Computed values

r²SCAN gives Rb3MnO4 [#121] (pressurized to 1 GPa) an average volume per atom of 20.2 Å3/atom.